DFT results

When Y-site Pd (Pd_Y) in rhombohedral FOY [R-3m, No. 166] is calculated with hybrid DFT (HSE06), the closest palladium–oxygen distance, charge state -2 is 2.11 Å, the off-center distance of the Pd dopant, charge state -2 is 0.96 Å, the closest palladium–oxygen distance, charge state -3 is 2.06 Å and the off-center distance of the Pd dopant, charge state -3 is 1.10 Å. When Hf-site Pd (Pd_Hf) in HfO4Zr [Cmmm, No. 65] is calculated with DD-RSH-CAM (remark: this charge state isn't settled), the closest palladium–oxygen distance, charge state +2 is 1.95 Å, the off-center distance of the Pd dopant, charge state +2 is 0.19 Å, the closest palladium–oxygen distance, charge state +1 is 1.96 Å and the off-center distance of the Pd dopant, charge state +1 is 0.05 Å.